C1 N1 Nb2 (Imm2); rev-vdW-DF2 (remark: doubtful: it includes the strain energy of another functional's geometry); energy of mixing from NbN and NbC in the P-6m2 structure -38.18 meV/atom